Simulation summary

| Formula | Space group | Case | Functional | Remark | Result |
|---|---|---|---|---|---|
| hydrogen-passivated Si(100)-2×1 surface with a single H on every dimer atom | - | C atom (in C11H21O2; bonded to 3 H and C; one of 6 alike) of reacted 2,2,6,6-tetramethyl-3,5-heptanedione (enol) (turned into C11H21O2 (with H from the slab, on Si)), surface coverage 0.42 nm⁻² | HSE06 ΔSCF on r²SCAN+rVV10 geometries | not checked against measurements; other products may be lower | core-level C 1s binding-energy shift (relative to C bonded to 3 H and C in gaseous Hthd, a mean over 6 such atoms) -0.98 eV |
| hydrogen interstitial (H_i) in the vicinity of the monolayer MoS$_2$/a-Al$_2$O$_3$ interface | - | 0.4 Å deep on the ML MoS$_2$ side of interface 2, +1 charge state bonded to 1 O, -1 charge state bonded to 1 Al | HISS | one site in one model; not converged with the cell's size; its depth differs with its charge; the same calculation in HSE06 missed its lab check | effective correlation energy U (negative for negative-U behavior), charge state 0 -2.83 eV |
| reaction Ru(Me-amd)2(CO)2* → Ru(Me-amd)(CO)2* + Me-amd* on Al-terminated RuAl(100) precovered with 4.3 C2H5 per nm² | - | 1.61 nm² cell, Me-amd: N,N'-dimethylacetamidinate | r²SCAN+rVV10//rev-vdW-DF2 | the same calculation in rev-vdW-DF2 missed its lab check on clean surfaces' barriers; the barrier may be too high, as the path starts above the reactants' lowest state; only an estimate, as no saddle converged | activation barrier relative to the adsorbed reactant 1.79 eV; transition-state energy referenced to the vapor-phase reactant 0.65 eV |
| ideal fcc Cu crystal | - | normal tension on (335) at 0 K, lateral lattice clamped, no shear, smallest repeating cell (slip-free) | DFT (r2SCAN) | not checked against measurements | ideal tensile strength σ$_{max}$ (peak normal stress) 23.5 GPa |
| W | Im$\bar{3}$m | periodically ordered alloy containing 1 Mn_W per 16 W lattice sites, uncharged W$_{15}$Mn ordered cell, symmetry Pm-3m | DFT (r2SCAN) | good to about 1 Å³ | (V$_{alloy}$ − V$_{host}$) per Mn atom -2.5 Å3 |
| polar orthorhombic (Pca21) Hf0.5Zr0.5O2 with Ag on 6.25% of the cation sites and compensating vacancies on 4.69% of the O sites | - | stress-free, one quasi-random Hf15Zr15Ag2O61 cell, single domain, axis 1 the long one and 3 along the polarization as counted from fluorite | r²SCAN+rVV10 | not checked against measurements; functionals disagree widely | e$_{33}$ -0.53 C m⁻² |
| bare Ru(0001) | - | band of the Ru-F stretch of F bonded to Ru and W (2 modes per cell) at the reacting site after the step WF4* → WF3* + F* (earlier: WF6 dissociates at its bond to F, then the fragment gives F to the face), 1.0 nm² cell | DFT-PBEsol | not checked against measurements; the product may have lower forms | IR intensity per cell with the field normal to the surface 7.4 km/mol |
| trigonal Pd$_2$Al$_3$ | P$\bar{3}$m1 | freestanding 0.8 nm thick membrane with (10$\bar{1}$0) surface orientation, made, 7-layer slab, Al-terminated on both sides | DFT (r2SCAN) | not checked against measurements | energy ΔE above the bulk crystal at T = 0 K with Al metal as the reservoir for atoms in excess of stoichiometry 0.361 eV atom⁻¹; nominal-area surface energy γ (0 K, excess atoms at the chemical potential of bulk Al metal) 1.46 J/m2 |
| reaction Pt(CH2CHCH2)2(g) + 2 CH3CH2I(g) + H2(g) → Pt(s) + 5 C2H4(g) + 2 HI(g) | - | - | CCSD(T) with measured sublimation enthalpies | - | ΔH_298K for the reaction 1.10 eV |
| aqueous [WO3(C2H4NO2)2]²⁻ | - | octahedral, singlet, ligand bound by 2 amine N and 1 carboxyl O; ligand, in any protonation state: glycinate | ωB97M-V/SMD//B3LYP-D4 with 12 explicit outer waters | - | sum of IAO charges on the outer-shell water molecules -0.55 e |
| 2H-MoTe2 (P63/mmc) with O on 2.08% of the Te sites (5.4×10²⁰ cm⁻³) | - | bulk layered crystal, periodic array of neutral dopants, at the undoped r2SCAN+rVV10 lattice, no spin-orbit coupling | TASK on r²SCAN+rVV10 geometries | not checked against measurements | number of free charge carriers in the host bands per impurity atom 0.00 |
| the aqueous cleavage of the Ge-H bond of GeH2(SiH3)-H (a cluster model of SiGe) by acid hydrolysis with H3O⁺ | - | 3 further explicit waters, etchant at 1 mol/L, direct path with no adduct | DLPNO-CCSD(T)/CBS//B3LYP-D4 plus ωB97M-V/SMD solvation | this method missed its lab check | ΔG$_{RC}$ relative to isolated reactants (T = 25 °C) 36.0 kJ/mol; Gibbs energy of the activated complex minus that of the isolated reactants at 25 °C (Ge–O formation and Ge–H rupture with 2-fold hydrogen transfer) 157.5 kJ/mol; free energy of the product complex with respect to the isolated reactants at 25 °C 32.7 kJ/mol |
| uncharged 180° domain wall in an SnS-type monolayer of Ge2STe (Ge and S above, Ge and Te below) | - | periodic array of walls, two per 10 cells, starting from a row with the metal above | DFT (LDA) | not checked against measurements; the wall may be at a saddle, and functionals differ widely | DW energy E$_{DW}$ (negative if the striped state is preferred) 62.41 meV/Å; DW thickness via the steepest gradient between neighbouring rows 7.3 angstrom; maximum polar displacement between domain walls normalized to the single-domain value 1 |
| the reaction IrF6* → IrF5* + F* on Si-terminated IrSi(011) (axes b < a < c) precovered with 7.6 Si per nm² | - | 1.57 nm² cell | optB88-vdW//rev-vdW-DF2 | the same calculation in rev-vdW-DF2 missed its lab check on clean surfaces' barriers; the surface itself rearranges; further bonds break past the saddle | transition-state energy referenced to the vapor-phase reactant -6.12 eV |
| clean (001) face of TiSi$_2$ in the C54 structure | - | intact adsorbed SiCl2, surface coverage 0.64 nm⁻² | r²SCAN on r²SCAN+rVV10 geometries | the thin slab distorts; the surface is metastable, as it has a lower form; at best metastable, as a reacted form is lower | work function of the adsorbate-covered surface 3.98 eV |
| alpha-Al$_2$O$_3$ | - | Ge$_\text{Al}$–Y$_\text{Al}$, charge 0, spin 1/2, about C3 symmetry, nucleus: O with 4 Al at 1.86 to 2.00 Å, 4.73 Å from the atom with the most spin, mean of 3 alike | r²SCAN on HSE06 geometries | this charge is never the stable one | nuclear quadrupole coupling constant of ¹⁷O 2.41 MHz; ∫(ρ↑ − ρ↓) dV over the atom's Voronoi cell 0.004 electrons |
| Sn on Ga's site with added H near the interface of amorphous Al2O3 on β-Ga2O3(-201) | - | β-Ga$_2$O$_3$, 2.3 Å from interface 1 | DFT (r2SCAN) | one site in one model; its depth differs with its charge; not checked against measurements | binding energy (positive if bound) relative to interstitial H 4.3 Å into the β-Ga2O3 (Fermi level at the VBM of β-Ga2O3) -0.29 eV; binding energy (positive if bound) relative to interstitial H 4.3 Å into the β-Ga2O3 (Fermi level at mid-gap of β-Ga2O3) -0.29 eV; binding energy (positive if bound) relative to interstitial H 4.3 Å into the β-Ga2O3 (Fermi level at the CBM of β-Ga2O3) -0.29 eV |
| amorphous In-Ga oxide (In:Ga = 1:2) | - | O atom (bonded to 2 In and 1 Ga; 3.46 Å from the defect) at an O vacancy holding one H (charge -1; as H on metal; the missing O was bonded to 1 In and 2 Ga; nearest metals Ga at 1.7 Å, Ga at 1.9 Å, In at 2.2 Å, In at 3.2 Å and Ga at 3.5 Å) | LAK on r²SCAN geometries | such values missed their lab check; a learned potential made the glass; the structure isn't a minimum in HSE06; metals trap two of the electrons, and in HSE06 such forms are almost never as stable as charge +1 | NQCC C_Q for ¹⁷O 4.82 MHz |
| InP | F-43m | Cu on In's site at the In core of the perfect 60° dislocation, Burgers vector 1/2⟨110⟩, line along ⟨110⟩, glide plane (111), core structure: glide set, with a 5/7 ring and a single period, one defect per 16.7 Å of line | HSE06 on r²SCAN geometries | the same calculation in r2SCAN missed its lab check in Si | dislocation binding energy for a Fermi level 0.24 eV above the valence band maximum, positive if attractive 2.01 eV; dislocation binding energy for a Fermi level 1.2 eV above the valence band maximum, positive if attractive 0.90 eV |
| near-interface V_N, SiO$_2$ on the polar faces of Al$_{0.25}$Ga$_{0.75}$N | - | 3.9 Å into the Al0.25Ga0.75N from interface 1, the metal face, (0001), of Al0.25Ga0.75N against SiO2, at a site bonded to 2 Al + 2 Ga | TASK | one site in one model; includes a wider rearrangement of the stack; the same calculation in HSE06 missed its lab check | +1/0 CTL relative to the Al$_{0.25}$Ga$_{0.75}$N VBM 2.82 eV; 0/-1 CTL relative to the Al$_{0.25}$Ga$_{0.75}$N VBM 3.09 eV |
| the reaction SiH3CH3* → CH3* + SiH3* on Si-terminated NiSi2(111) precovered with 5.2 CH2CHCH2 per nm² | - | 1.15 nm² cell | optB88-vdW//rev-vdW-DF2 | the same calculation in rev-vdW-DF2 missed its lab check on clean surfaces' barriers; the layer has a lower arrangement that the search missed; the barrier may be too high, as the path starts above the reactants' lowest state; the layer rearranges into a higher form than its reference, and a lower one may exist; the search may have missed a lower arrangement of the layer; it binds differently on the clean surface | ΔΔE_TS (covered − clean, each vs. gas phase) 1.78 eV |
| rutile TiO$_2$ | - | Ru$_\text{Ti}$ defect, charge +1, spin 3/2, about D2h symmetry, nucleus: O with 3 Ti at 1.94 to 1.99 Å, 4.57 Å from the atom with the most spin, mean of 8 alike | r²SCAN on HSE06 geometries | in a test radical the isotropic part was over 25% off the all-electron value | Fermi contact hyperfine coupling a$_{iso}$ of ¹⁷O -0.20 MHz; uniaxial hyperfine constant b of the oxygen-17 nucleus (A∥ = a + 2b) -0.30 MHz |
| amorphous In-Ga oxide (In:Ga = 1:1) | - | Ga atom (bonded to 4 O at 1.81 to 1.88 Å) (the lower in coupling of 2 such), defect-free, quenched sample 7 | r²SCAN with semicore states | such values missed their lab check; a learned potential made the glass | NQCC C_Q for Ga-71 17.0 MHz |
| protolysis reaction WCl$_6$(g) + (CH$_3$)$_3$CNH$_2$(g) → W((CH$_3$)$_3$CNH)Cl$_5$(g) + HCl(g) | - | - | PBE0-D3(BJ)//ωB97X-D3(BJ) | the same calculation in ωB97M-V missed its lab check on activation energies | activation enthalpy at 298 K relative to the separated reactants on the singlet surface 78.5 kJ/mol |